First-principles data

- AuAlSn2(11-20) surface [P-3m1], d_slab = 6.8 Å: GGA-PBE (remark: doubtful: it includes the strain energy of another functional's geometry) surface energy 0.6 J/m2
- Pt3Se4Te2(100) surface [C2/m], d_slab = 13.4 Å: MACE-MPA-0 (machine-learned potential) surface energy 0.6 J/m2
- HfZr3O8 [Immm], (010) surface, 10.4 Å film: GGA-PBE surface energy 1.0 J/m2
- HfTiO4 [Pmc21], (110) surface, 10.7 Å film: LDA+U (remark: doubtful: it includes the strain energy of another functional's geometry) surface energy 0.7 J/m2
- Zr2Si(101) surface [I4/mcm], d_slab = 10.3 Å: RPBE (remark: doubtful: it includes the strain energy of another functional's geometry) surface energy 1.9 J/m2
- TaNbN2(11-20) surface [P-6m2], d_slab = 7.3 Å: LDA surface energy 3.5 J/m2
- TaMoCN [P3m1], (11-20) surface, 4.4 Å film: PET-MAD-S 1.6 (machine-learned potential) surface energy 2.8 J/m2
- VAlBi(0001) surface [P3112], d_slab = 12.1 Å: WC (remark: doubtful: it includes the strain energy of another functional's geometry) surface energy 0.8 J/m2
- AlB2N2P(100) surface [Imm2], d_slab = 7.7 Å: r²SCAN (remark: doubtful: it includes the strain energy of another functional's geometry) surface energy 1.4 J/m2
- NiAu(10-10) surface [R-3m], d_slab = 5.7 Å: GGA-PBE surface energy 1.1 J/m2
- Ga2PSb(11-20) surface [R3m], d_slab = 4.1 Å: GGA-PBE surface energy 0.3 J/m2
- ZrTiO4(001) surface [P2/c], d_slab = 12.7 Å: r²SCAN (remark: doubtful: it includes the strain energy of another functional's geometry) surface energy 1.2 J/m2
- NaBiF4(11-20) surface [R-3m], d_slab = 8.0 Å: LDA surface energy 0.3 J/m2
- hexagonal Laves phase HfAl2(10-10) surface, d_slab = 13.5 Å: PET-OMat-S (machine-learned potential) surface energy 1.6 J/m2
- BaSn3(0001) surface [P63/mmc], d_slab = 5.4 Å: PBE+D3(BJ) surface energy 0.6 J/m2
- PbHgS2(11-20) surface [R3m], d_slab = 6.1 Å: GGA-PBEsol surface energy 0.3 J/m2
- GaAl5N6(10-10) surface [P31m], d_slab = 9.4 Å: GGA-PBE surface energy 2.2 J/m2
- In2GaAl2As5 [R3m], (11-20) surface, 4.1 Å film: PET-MAD-S 1.6 (machine-learned potential) surface energy 0.5 J/m2
- Zn2SSe(11-20) surface [P3m1], d_slab = 5.8 Å: LDA surface energy 0.6 J/m2
- SrInAl2Sb(11-20) surface [P3m1], d_slab = 4.5 Å: LDA (remark: doubtful: it includes the strain energy of another functional's geometry) surface energy 0.6 J/m2
- TiNbGe2(100) surface [Cmmm], d_slab = 5.4 Å: PET-OMAD-S (machine-learned potential) surface energy 1.9 J/m2
- cotunnite-type CaH2(010) surface [Pnma], d_slab = 3.6 Å: GGA-PBE surface energy 0.5 J/m2
- Cu4Al3 [R-3m], (11-20) surface, 4.0 Å film: MACE-MPA-0 (machine-learned potential) surface energy 1.2 J/m2
- NiCuAl2(110) surface [P4/mmm], d_slab = 6.2 Å: GGA-PBEsol (remark: doubtful: it includes the strain energy of another functional's geometry) surface energy 1.8 J/m2